Simulation summary

Within PBEsol ΔSCF on r²SCAN+rVV10 geometries, a surface Ru atom (bonded to 9 Ru, and to Cl of the adsorbate; 1.2 Å below the adsorbate-free surface's top heavy atom) beside intact adsorbed MoOCl4 on Ru(0001), with a quarter layer of O in hcp hollows (2×2) (coverage 0.99 per nm²) (remark: its lab check passed, but had no case like this; at best metastable, as a reacted form is lower) is found to have a Ru 3d5/2 binding energy (referenced to the Fermi level, calibrated to one measured line) of 279.70 eV and a binding energy offset of the ruthenium 3d5/2 photoemission peak from the substrate's own peak of -0.29 eV.